DFT results

According to PBEsol, the (001) face of Ga6VTi5 in Immm, #71 (17.5 Å thick layer) has a surface energy of 1.58 J/m².

At the PET-OMat-S (machine-learned potential) level, the (001) surface of LaCoGe2 in Cmcm (10.5 Å film) shows a surface energy of 1.05 J/m².

At the PBEsol level, the (100) surface of BaNiGa3 in I4mm (8.8 Å film) shows a surface energy of 0.87 J/m².

At the mBEEF level, the (100) face of OsCeSi3 in I4mm, #107 (12.5 Å thick layer) (remark: doubtful: it includes the strain energy of another functional's geometry) shows a surface energy of 1.54 J/m².

At the HSE06 level, the (100) face of AgNiCo2 in I4/mmm, #139 (3.6 Å thick layer) (remark: doubtful: it includes the strain energy of another functional's geometry) shows a surface energy of 1.21 J/m².

At the vdW-DF3-opt2 level, the (010) face of Al2Ga3N2Sb3 in Cm, #8 (3.8 Å thick layer) (remark: doubtful: it includes the strain energy of another functional's geometry) shows a surface energy of 0.23 J/m².

At the r2SCAN level, the (010) surface of TaNbMnB4 in Imm2 (4.8 Å film) (remark: doubtful) shows a surface energy of 3.53 J/m².

At the PBEsol level, the (101) face of Ru5TiSi4 in P4/mmm, #123 (11.5 Å thick layer) shows a surface energy of 2.88 J/m².

According to LDA, the (110) surface of BSi2P in I-42d (12.3 Å film) (remark: doubtful: it includes the strain energy of another functional's geometry) has a surface energy of 1.93 J/m².

According to r2SCAN+SOC, the (100) face of MoVTa in P4/nmm, #129 (7.8 Å thick layer) has a surface energy of 2.96 J/m².

At the HISS+SOC level, the (10-10) surface of ZnPbF6 in R-3 (7.6 Å film) (remark: doubtful: it includes the strain energy of another functional's geometry) shows a surface energy of 0.63 J/m².

According to r2SCAN, the (11-20) face of Hf2YN3 in P-3m1, #164 (6.5 Å thick layer) has a surface energy of 2.64 J/m².